Calculated properties

amorphous gallium-zinc oxide (5:1 Ga:Zn), Zn atom (bonded to 4 O; to 5 O without the defect; 3.94 Å from the defect) at an O vacancy with one H 2.2 Å away (charge -1; as H on metal; the missing O was bonded to 2 Ga and 1 Zn; the metals nearest to the vacant site are Ga at 1.4 Å, Ga at 1.6 Å, Zn at 2.4 Å, Ga at 2.7 Å and Zn at 3.1 Å) / HSE06 on r²SCAN geometries (remark: such values missed their lab check; a learned potential made the glass; metals trap two of the electrons) / QCC C_Q for Zn-67: -28.5 MHz
amorphous indium-zinc oxide (1:5 In:Zn), Zn atom (bonded to 4 O; to 5 O without the defect; 2.22 Å from the defect) at an O vacancy (charge +2; the missing O was bonded to 1 In and 3 Zn; nearest metals Zn at 2.0 Å, Zn at 2.2 Å, Zn at 2.5 Å, In at 2.6 Å and In at 3.3 Å) / LAK on r²SCAN geometries (remark: such values missed their lab check; a learned potential made the glass) / QCC C_Q for Zn-67: 41.2 MHz
In-Ga-Zn oxide (amorphous, 3:2:1 metal atomic ratio), Zn atom (bonded to 5 O; to 4 O without the defect; 2.27 Å from the defect) at interstitial H (charge +1; as a hydroxyl; nearest metals Zn at 2.3 Å, Ga at 2.4 Å, In at 2.6 Å, Ga at 3.0 Å and In at 3.0 Å) / LAK on r²SCAN geometries (remark: such values missed their lab check; a learned potential made the glass) / QCC C_Q for Zn-67: -11.9 MHz
amorphous InGaZnO4, Zn atom (bonded to 4 O; to 5 O without the defect; 2.36 Å from the defect) at an O vacancy (charge +2; the missing O was bonded to 1 In and 2 Zn; nearest metals Zn at 2.0 Å, In at 2.2 Å, Zn at 2.4 Å, Ga at 2.7 Å and Ga at 2.7 Å) / r²SCAN (remark: such values missed their lab check; a learned potential made the glass) / QCC C_Q for Zn-67: -13.6 MHz / η (EFG): 0.77
amorphous indium-zinc oxide (1:2 In:Zn), Zn atom (bonded to 4 O; 2.53 Å from the defect) at interstitial H (charge +1; as a hydroxyl; nearest metals Zn at 2.2 Å, Zn at 2.5 Å, In at 2.6 Å, In at 2.6 Å and In at 2.8 Å) / LAK on r²SCAN geometries (remark: such values missed their lab check; a learned potential made the glass) / QCC C_Q for Zn-67: -20.5 MHz
amorphous gallium-zinc oxide (1:5 Ga:Zn), Zn atom (bonded to 3 O; to 4 O without the defect; 3.60 Å from the defect) at an O vacancy (charge +2; the missing O was bonded to 5 Zn; nearest metals Zn at 2.3 Å, Zn at 2.3 Å, Zn at 2.4 Å, Zn at 2.6 Å and Zn at 2.7 Å) / r²SCAN (remark: such values missed their lab check; a learned potential made the glass; includes a lasting rearrangement of the glass) / QCC C_Q for Zn-67: 52.1 MHz / η (EFG): 0.33
In-Ga-Zn oxide (amorphous, 5:1:3 metal atomic ratio), Zn atom (bonded to 5 O; 2.48 Å from the defect) at interstitial H (charge -1; as a hydroxyl; nearest metals In at 2.3 Å, Zn at 2.5 Å, In at 2.5 Å, In at 2.7 Å and Zn at 3.0 Å) / r²SCAN (remark: such values missed their lab check; a learned potential made the glass; metals trap two of the electrons, and in HSE06 such forms are almost never as stable as charge +1; includes a lasting rearrangement of the glass) / QCC C_Q for Zn-67: -23.7 MHz / η (EFG): 0.23
In-Ga-Zn oxide (amorphous, 2:1:2 metal atomic ratio), Zn atom (bonded to 5 O; 2.49 Å from the defect) at interstitial H (charge +1; as a hydroxyl; nearest metals Zn at 2.3 Å, Ga at 2.5 Å, Zn at 2.5 Å, In at 2.7 Å and Ga at 2.9 Å) / r²SCAN (remark: such values missed their lab check; a learned potential made the glass) / QCC C_Q for Zn-67: 27.5 MHz / η (EFG): 0.44
amorphous In-Ga-Zn oxide (In:Ga:Zn = 2:1:3), Zn atom (bonded to 4 O at 1.89 to 2.05 Å), defect-free, quenched sample 5 / LAK on r²SCAN geometries (remark: such values missed their lab check; a learned potential made the glass) / QCC C_Q for Zn-67: 21.4 MHz
In-Ga-Zn oxide (amorphous, 1:3:6 metal atomic ratio), Zn atom (bonded to 4 O; 3.90 Å from the defect) at an O vacancy holding one H (charge +1; as H on metal; the missing O was bonded to 2 Ga and 2 Zn; nearest metals Zn at 1.8 Å, Ga at 1.9 Å, Ga at 2.4 Å, Zn at 2.4 Å and Ga at 3.5 Å) / HSE06 on r²SCAN geometries (remark: such values missed their lab check; a learned potential made the glass) / QCC C_Q for Zn-67: -28.3 MHz
amorphous In-Ga-Zn oxide (In:Ga:Zn = 1:1:2), Zn atom (bonded to 4 O; 3.20 Å from the defect) at interstitial H (charge -1; as H on metal; nearest metals Zn at 1.8 Å, Zn at 1.8 Å, Zn at 2.5 Å, Zn at 2.7 Å and In at 3.0 Å) / r²SCAN (remark: such values missed their lab check; a learned potential made the glass; usually not the lowest form at this charge) / QCC C_Q for Zn-67: 42.4 MHz / η (EFG): 0.10
amorphous indium-zinc oxide (2:1 In:Zn), Zn atom (bonded to 3 O; to 4 O without the defect; 2.74 Å from the defect) at interstitial H (charge -1; as a hydroxyl; nearest metals Zn at 2.4 Å, Zn at 2.7 Å, Zn at 2.7 Å, In at 2.8 Å and In at 2.9 Å) / r²SCAN (remark: such values missed their lab check; a learned potential made the glass; it may ionize in a larger cell; metals trap two of the electrons, and in HSE06 such forms are almost never as stable as charge +1; includes a lasting rearrangement of the glass) / QCC C_Q for Zn-67: 11.7 MHz / η (EFG): 0.81
amorphous indium-zinc oxide (1:3 In:Zn), Zn atom (bonded to 4 O; 3.10 Å from the defect) at interstitial H (charge -1; as H on metal; nearest metals Zn at 1.6 Å, In at 1.9 Å, Zn at 2.4 Å, Zn at 3.1 Å and Zn at 3.4 Å) / r²SCAN (remark: such values missed their lab check; a learned potential made the glass; usually not the lowest form at this charge; the sign means little, as η is near 1) / QCC C_Q for Zn-67: -12.4 MHz / η (EFG): 0.99
amorphous gallium-zinc oxide (2:1 Ga:Zn), Zn atom (bonded to 4 O and 1 H; to 3 O without the defect; 2.07 Å from the defect) at an O vacancy holding one H (charge +1; as H on metal; the missing O was bonded to 2 Ga and 1 Zn; nearest metals Ga at 2.1 Å, Zn at 2.4 Å, Ga at 2.5 Å, Ga at 2.6 Å and Zn at 3.2 Å) / LAK on r²SCAN geometries (remark: such values missed their lab check; a learned potential made the glass) / QCC C_Q for Zn-67: 37.8 MHz
amorphous In-Ga-Zn oxide (In:Ga:Zn = 1:3:2), Zn atom (bonded to 4 O; 2.85 Å from the defect) at an O vacancy holding two H (charge +2; as one H on metal and a hydroxyl; the missing O was bonded to 1 Ga and 3 Zn; nearest metals Zn at 1.8 Å, Zn at 1.9 Å, Ga at 2.2 Å, Zn at 2.9 Å and Ga at 3.3 Å) / LAK on r²SCAN geometries (remark: such values missed their lab check; a learned potential made the glass) / QCC C_Q for Zn-67: 35.6 MHz
In-Ga-Zn oxide (amorphous, 2:3:1 metal atomic ratio), Zn atom (bonded to 4 O; 3.20 Å from the defect) at an O vacancy with one H 2.5 Å away (charge -1; as H on metal; the missing O was bonded to 2 Ga and 1 Zn; the metals nearest to the vacant site are Ga at 1.4 Å, Zn at 1.6 Å, Ga at 2.9 Å, Ga at 3.4 Å and Zn at 3.4 Å) / LAK on r²SCAN geometries (remark: such values missed their lab check; a learned potential made the glass; metals trap two of the electrons, and in HSE06 such forms are almost never as stable as charge +1) / QCC C_Q for Zn-67: -35.7 MHz
In-Ga-Zn oxide (amorphous, 3:1:2 metal atomic ratio), Zn atom (bonded to 4 O; 2.67 Å from the defect) at interstitial H (charge -1; as a hydroxyl; nearest metals In at 2.5 Å, In at 2.6 Å, Zn at 2.6 Å, Zn at 2.7 Å and Zn at 2.7 Å) / LAK on r²SCAN geometries (remark: such values missed their lab check; a learned potential made the glass; metals trap two of the electrons, and in HSE06 such forms are almost never as stable as charge +1; includes a lasting rearrangement of the glass) / QCC C_Q for Zn-67: -21.8 MHz
In-Ga-Zn oxide (amorphous, 5:1:6 metal atomic ratio), Zn atom (bonded to 4 O; to 5 O without the defect; 2.59 Å from the defect) at an O vacancy with one H 2.6 Å away (charge -1; as H on metal; the missing O was bonded to 2 In and 2 Zn; the metals nearest to the vacant site are In at 1.6 Å, In at 1.9 Å, Zn at 2.6 Å, Zn at 2.7 Å and Zn at 2.9 Å) / r²SCAN (remark: such values missed their lab check; a learned potential made the glass; it may ionize in a larger cell; metals trap two of the electrons, and in HSE06 such forms are almost never as stable as charge +1) / QCC C_Q for Zn-67: 31.4 MHz / η (EFG): 0.31
amorphous gallium-zinc oxide (1:1 Ga:Zn), Zn atom (bonded to 4 O; 2.72 Å from the defect) at interstitial H (charge -1; as a hydroxyl; nearest metals Zn at 2.4 Å, Zn at 2.5 Å, Ga at 2.6 Å, Zn at 2.7 Å and Ga at 2.9 Å) / r²SCAN (remark: such values missed their lab check; a learned potential made the glass; metals trap two of the electrons) / QCC C_Q for Zn-67: 18.3 MHz / η (EFG): 0.32
In-Ga-Zn oxide (amorphous, 1:4:1 metal atomic ratio), Zn atom (bonded to 5 O at 1.99 to 2.29 Å), no defects, quench #6 / r²SCAN with semicore states (remark: such values missed their lab check; a learned potential made the glass) / QCC C_Q for Zn-67: 16.1 MHz
amorphous gallium-zinc oxide (1:2 Ga:Zn), Zn atom (bonded to 3 O; 3.52 Å from the defect) at interstitial H (charge -1; as a hydroxyl; nearest metals Zn at 2.3 Å, Zn at 2.4 Å, Zn at 2.4 Å, Zn at 2.7 Å and Ga at 2.9 Å) / HSE06 on r²SCAN geometries (remark: such values missed their lab check; a learned potential made the glass; it may ionize in a larger cell; metals trap two of the electrons, and in HSE06 such forms are almost never as stable as charge +1; includes a lasting rearrangement of the glass) / QCC C_Q for Zn-67: 53.4 MHz